{"formula": "monoclinic LaFeGe2O7", "sg": "P21/c", "xc": "r2SCAN+U", "hole effective mass along the b axis [mₑ]": 9.4, "hole effective mass at 5 degrees from the crystallographic c direction [mₑ]": 24, "hole effective mass at 5° from the normal to the bc plane [mₑ]": 36}
{"formula": "C16H32CoN2O16P4", "sg": "P-1", "xc": "r2SCAN+rVV10", "mean Co spin magnetic moment including the spin polarization it induces [μ_B]": 3}
{"formula": "C8H14N2O9", "sg": "P21", "xc": "r2SCAN+rVV10", "average Bader charge of C [e]": 1.01, "average Bader charge of H [e]": 0.40, "average Bader charge of O [e]": -1.24, "average Bader charge of N [e]": -1.24}
{"formula": "orthorhombic manganese tin sulfide (MnSn2S4)", "sg": "Cmmm", "xc": "r2SCAN meta-GGA", "average volume per atom [Å³ per atom]": 22.5}
{"formula": "tetragonal neodymium antimonide (Nd2Sb)", "sg": "I4/mmm", "xc": "r2SCAN+rVV10", "M_tot (excl. 4f) [μB per formula unit]": 0.73, "μ₀M (excl. 4f moments) [T]": 0.093, "percentage spin polarisation at EF without 4f moments": -33}
{"formula": "tetragonal barium strontium iridium oxide (BaSrIrO4)", "sg": "I4mm", "xc": "r2SCAN meta-GGA", "spectral width of the indefinite-permittivity range [eV]": 0.91, "⟨ε2^inter⟩ (800–2500 nm)": 0.18}
{"formula": "V2RuIr", "sg": "Cmcm", "xc": "r2SCAN meta-GGA", "average Bader charge of V [e]": 1.16, "average Bader charge of Ru [e]": -0.80, "average Bader charge of Ir [e]": -1.52}
{"formula": "monoclinic calcium copper oxide (CaCuO2)", "sg": "P21/c", "xc": "r2SCAN meta-GGA", "electron density-of-states effective mass [mₑ]": 8.4, "effective density of states in the conduction band at 300 K [cm⁻³]": 6.1e+20, "spacing of the two lowest conduction bands in the spin channel of the CBM [eV]": 0.00, "hole effective mass mp* [mₑ]": 3.0, "DOS effective mass m*_DOS (holes) [mₑ]": 4.2, "valence band effective density of states Nv at 300 K [cm⁻³]": 2.1e+20}